1. magnesium-doped Hf0.5Zr0.5O2 in the polar Pca2_1 phase, Mg on 6.25% of cation sites with compensating V_O on 3.12% of O sites, coherent with the (001) plane of the polar phase at -2% biaxial strain, in its own most stable orientation, one SQS supercell (Hf15Zr15Mg2O62): r2SCAN+rVV10 ECN(Mg) 5.1, average bond length of Mg 2.069 Å, ECN(Hf) 6.6, average bond length of Hf 2.119 Å, ECN(Zr) 6.6, average bond length of Zr 2.137 Å